Simulation summary

| formula | symmetry | method | result |
|---|---|---|---|
| Rh2InGe | Pmmn | r2SCAN | average Bader volume per Rh atom 18.4 Å^3; average Bader volume per In atom 18.5 Å^3; average Bader volume per Ge atom 13.4 Å^3 |
| Na2CaMnAl2(PO4)2(OH)2F4 | P-1 | r²SCAN+U | average Bader volume per Na atom 8.3 Å^3; average Bader volume per Ca atom 11.8 Å^3; average Bader volume per Mn atom 10.1 Å^3; average Bader volume per Al atom 3.1 Å^3; average Bader volume per H atom 1.5 Å^3; average Bader volume per P atom 2.7 Å^3 |
| BiSn3Te4 | R-3m | r²SCAN+rVV10 | average Bader volume per Bi atom 28.9 Å^3; average Bader volume per Sn atom 26.2 Å^3; average Bader volume per Te atom 36.7 Å^3 |
| Ti2Pd4Pt | C2/m | r2SCAN | average Bader volume per Ti atom 9.6 Å^3; average Bader volume per Pd atom 16.8 Å^3; average Bader volume per Pt atom 18.5 Å^3 |
| Ca3Y | P-6m2 | r2SCAN | average Bader volume per Ca atom 30.4 Å^3; average Bader volume per Y atom 62.1 Å^3 |
| Rb3Sr2UTe6 | C2/m | r²SCAN+rVV10 | average Bader volume per Rb atom 30.5 Å^3; average Bader volume per Sr atom 20.8 Å^3; average Bader volume per U atom 22.2 Å^3; average Bader volume per Te atom 53.8 Å^3 |
| Hf3Pd3Al2 | P63/mcm | r2SCAN | average Bader volume per Hf atom 15.8 Å^3; average Bader volume per Pd atom 24.1 Å^3; average Bader volume per Al atom 9.8 Å^3 |
| HoFe2B2 | I4/mmm | r2SCAN | average Bader volume per Ho atom 13.7 Å^3; average Bader volume per Fe atom 10.9 Å^3; average Bader volume per B atom 11.2 Å^3 |
| CuCdCr4Se8 | F-43m | r2SCAN | average Bader volume per Cu atom 15.8 Å^3; average Bader volume per Cd atom 20.7 Å^3; average Bader volume per Cr atom 10.8 Å^3; average Bader volume per Se atom 27.3 Å^3 |
| Sc5SnSe4 | I4/m | r2SCAN | average Bader volume per Sc atom 11.8 Å^3; average Bader volume per Sn atom 35.4 Å^3; average Bader volume per Se atom 30.0 Å^3 |
| Ba2FeO4 | P21/c | r²SCAN+U | average Bader volume per Ba atom 23.8 Å^3; average Bader volume per Fe atom 8.8 Å^3; average Bader volume per O atom 15.7 Å^3 |
| Cu2CdGeTe2Se2 | C2 | r²SCAN+rVV10 | average Bader volume per Cu atom 16.1 Å^3; average Bader volume per Cd atom 22.6 Å^3; average Bader volume per Ge atom 18.9 Å^3; average Bader volume per Te atom 35.6 Å^3; average Bader volume per Se atom 29.1 Å^3 |
| Ag4BiSb | F-43m | r2SCAN | average Bader volume per Ag atom 18.6 Å^3; average Bader volume per Bi atom 26.3 Å^3; average Bader volume per Sb atom 26.9 Å^3 |
| Hf2NiRuSb2 | I-42d | r2SCAN | average Bader volume per Hf atom 14.9 Å^3; average Bader volume per Ni atom 16.3 Å^3; average Bader volume per Ru atom 21.3 Å^3; average Bader volume per Sb atom 25.3 Å^3 |
| Hf2Cu2Zn15 | R-3m | r2SCAN | average Bader volume per Hf atom 16.6 Å^3; average Bader volume per Cu atom 14.2 Å^3; average Bader volume per Zn atom 14.0 Å^3 |
| ordered Zr0.5Ti0.5Ga | Pmmm | r2SCAN | average Bader volume per Zr atom 16.1 Å^3; average Bader volume per Ti atom 12.2 Å^3; average Bader volume per Ga atom 20.1 Å^3 |
| U6Mn | I4/mcm | r2SCAN | average Bader volume per U atom 20.6 Å^3; average Bader volume per Mn atom 13.6 Å^3 |
| LaYIn4 | F-43m | r2SCAN | average Bader volume per La atom 25.9 Å^3; average Bader volume per Y atom 20.2 Å^3; average Bader volume per In atom 27.8 Å^3 |
| KCuHfSe2S | Cmcm | r2SCAN | average Bader volume per K atom 20.5 Å^3; average Bader volume per Cu atom 13.1 Å^3; average Bader volume per Hf atom 12.9 Å^3; average Bader volume per Se atom 32.6 Å^3; average Bader volume per S atom 25.3 Å^3 |
| Hf2MnAl3 | R-3m | r2SCAN | average Bader volume per Hf atom 17.1 Å^3; average Bader volume per Mn atom 18.8 Å^3; average Bader volume per Al atom 16.2 Å^3 |
| LiUGeO5 | C2/c | r²SCAN+U | average Bader volume per Li atom 3.9 Å^3; average Bader volume per U atom 15.6 Å^3; average Bader volume per Ge atom 7.7 Å^3; average Bader volume per O atom 16.7 Å^3 |
| Sc3Cu4Ge2Si2 | Immm | r2SCAN | average Bader volume per Sc atom 11.1 Å^3; average Bader volume per Cu atom 13.8 Å^3; average Bader volume per Ge atom 22.5 Å^3; average Bader volume per Si atom 17.1 Å^3 |
| Lu3Y13O24 | C2 | r2SCAN | average Bader volume per Lu atom 12.5 Å^3; average Bader volume per Y atom 12.9 Å^3; average Bader volume per O atom 16.0 Å^3 |
| Ba2GaTiS5 | Cmc21 | r²SCAN+rVV10 | average Bader volume per Ba atom 25.3 Å^3; average Bader volume per Ga atom 12.6 Å^3; average Bader volume per Ti atom 10.7 Å^3; average Bader volume per S atom 28.9 Å^3 |